{"formula": "CrTa3Se6", "sg": "No. 182", "xc": "r²SCAN", "K_0 [GPa]": 72}